Computed values

Within HSE06, a (10-10) slab of BaPdIn (P-62m) (20.1 Å thick layer) is found to have a computed band gap E_g of 0.00 eV.
Within HSE12s, a (101) slab of Sn4SbAs2 (I-42m) (15.7 Å thick layer) is found to have a computed band gap E_g of 0.00 eV.
Within PBEsol+DMFT, a (11-20) slab of SrNi2F6 (P-31m) (7.8 Å thick layer) is found to have a computed band gap E_g of 6.92 eV.
Within HSE06, AgF (P63/mmc) is found to have a computed band gap E_g of 1.51 eV. As measured, AgF (phase not stated) has a band gap of 2.8 eV (single crystal, indirect).
The (100) surface of MgHg4SeTe4 (Imm2) (9.1 Å film) was studied in LDA, where its computed band gap E_g equals 0.70 eV.
A (100) slab of CaCo2P2 (P4/nmm) (11.5 Å thick layer) was studied in HISS, where its computed band gap E_g equals 0.00 eV.
A (10-10) slab of SnGe (P63mc) (H-terminated 11.2 Å slab) was studied in HSE06, where its computed band gap E_g equals 0.94 eV.
The (11-20) surface of YNiCuZn (R3m) (6.2 Å film) was studied in PBEsol, where its computed band gap E_g equals 0.00 eV.